LDA on PBEsol geometries run on Ir in Fm-3m, randomly placed Rh atoms on Ir sites, 25.0 per 100 lattice sites finished: DOS at E_F = 0.92 states/(eV atom)
PBEsol + non-self-consistent spin-orbit coupling on rescaled r²SCAN geometries run on Al3Ir in P6_3/mmc, freestanding [2-1-10]-oriented nanowire, 1.35 nm in diameter,, 40 atoms/cell, cell formula Al30Ir10 finished: DOS at E_F = 0.318 states/(eV atom)